First-principles data

HISS run on •Si≡(Ge,O,Si) dangling bond near the interface of the HfO2/SiO2/Si0.5Ge0.5(001) stack with the Si0.5Ge0.5 strained to Si, 0.4 Å into the Si0.5Ge0.5 from interface 4, the lower (001) face of Si0.5Ge0.5 against SiO2, total charge 0, reaction: Si• + HF → Si-F + H (remark: one path at one site in one model; not checked against measurements) finished: reaction energy from isolated reactants to isolated products = -0.41 eV